Calculated properties

formula; symmetry; case; experiment; method; remark; E_vac − E_VBM [eV]
monoclinic GeSiO₄; P2₁; (001)-oriented surface, 21.4 Å thin film; -; PBE0@PBE; -; 9.91
orthorhombic In₂Ga₃P₂As₃; Imm2; (010)-oriented surface, 4.1 Å thin film; -; DFT-PBEsol; -; 4.98
rock-salt lead telluride; Fm3̄m; (001)-oriented surface, 12.9 Å thin film; PbTe (Fm-3m): ionisation energy 5 eV (photoemission threshold); DFT-PBEsol; -; 4.59
lonsdaleite (carbon); -; (101̄0)-oriented surface, H-passivated thin film, t = 8.7 Å; -; revPBE; -; 2.98
zinc-blende ZnO; -; (110)-oriented surface, 6.4 Å thin film; ZnO (P63mc): ionisation energy 7.82 eV (photothreshold); DFT-PBEsol; -; 6.03
InGaZnO4; R3m; (11-20) surface, 6.7 Å film; -; DFT-PBE; -; 6.33
alpha-PbO; P4/nmm; sheet, 1 layer; -; revPBE; -; 4.48
tetragonal SrCa₂F₆; I4/mmm; (100)-oriented surface, 3.9 Å thin film; -; HSE06@PBE; -; 9.00
rhombohedral Mg₂HgZnTe₄; R3m; (112̄0)-oriented surface, 6.9 Å thin film; -; DFT-PBE; -; 5.35
monoclinic LiSbSe₂; P2₁/m; (010)-oriented surface, 14.4 Å thin film; -; DFT-PBE; -; 4.91
monoclinic HfPtS₄; P2/m; nanosheet, thickness of 3 layers; -; DFT-PBEsol; doubtful: the cells may differ in a second way, such as a distortion that only some of them made, so their differences needn't come from the stated change; 6.04
wurtzite magnesium telluride; P6₃mc; (112̄0)-oriented surface, 11.4 Å thin film; -; hybrid DFT (HSE06); -; 6.43